Simulation summary

[DFT (r2SCAN)] C5 Ta5 Zr1 [C2/m, no. 12]: magnetic moment = 0.0 μB/atom
[hybrid DFT (HSE06)] double perovskite Ca2AlNbO6: computed least direct gap = 5.20 eV
[DFT (r2SCAN)] Y5Au2Si2 [Cmce], (100) surface: surface energy = 1.1 J/m2
[r²SCANh] Al1 As1 Cu2 Mg28 O32 [Cmmm, no. 65], ISPIN = 1: density = 3.94 g/cm³
[r²SCAN+rVV10] (100)-oriented Cu1 In2 Se4 surface [I-4, no. 82]: surface energy = 0.5 J/m2
[r²SCAN+rVV10] Ba1 Bi2 Ga1 [C2/c, no. 15]: bulk modulus = 33 GPa
[r²SCAN+U] orthorhombic V2O5 [Pmmn, no. 59]: density = 3.38 g/cm³, energy above competing phases = 11 meV/atom [measured: density = 3.357 g/cm³ (rhombic, 291 K)]
[RPA on RPBE's orbitals, for r²SCAN's lowest face] B11 TiAu: surface energy by the RPA = 1.89 J/m²
[DFT (r2SCAN)] B4 Gd1 Mo1 [Pbam, no. 55]: volume = 11 Å³/atom
[DFT (r2SCAN)] Dy1 Ir1 Si1 [Pnma, no. 62]: bulk modulus = 155 GPa
[DFT (PBEsol)] (21-30)-oriented La2 P3 Pd6 surface [P-62m, no. 189]: surface energy = 1.2 J/m2
[DFT (r2SCAN)] Ga1 N3 Sr3 [P6_3/m, no. 176]: formation energy = -0.8 eV/atom